Computed values

UCr4C4 (I4/m) / DFT-r2SCAN / largest atomic magnetic moment 1.46 μ_B / magnetization 0.00 T / spin polarization ratio at the Fermi energy (absolute value) 0.0 %
Sr2FeInO5 (Ima2) / BEEF-vdW / mean atomic volume 15.3 Å3/atom
Tl2TeO3 (P21/c) / r²SCAN+rVV10 / net magnetization 0.00 μB per atom
K8Li8Cd3S11 (I-4m2) / r²SCAN+rVV10 / formation energy from the elements -1.30 eV atom⁻¹